DFT results

r2SCAN+U predicts that VMnNaCl6 [P-31c, no. 163] has a T_Curie of 10 K, a molecular-field ordering temperature of 20 K, a Curie–Weiss temperature of 14 K, a width of the magnon spectrum of 7.4 meV, a spin-wave exchange stiffness D of 5.4 meV Å² and an exchange stiffness coefficient of 0.07 pJ/m.